Simulation summary

| compound | symmetry | functional | magnetocrystalline anisotropy energy per unit volume [MJ/m³] | MCA energy [meV per magnetic atom] | μ₀H_a [T] | κ (magnetic hardness) | theoretical maximum energy product [kJ/m³] | μ₀M_spin [T] |
|---|---|---|---|---|---|---|---|---|
| NiPt3 | R-3m | r2SCAN with spin–orbit coupling | 3.86 | 1.4 | 29 | 6.58 | 22 | 0.33 |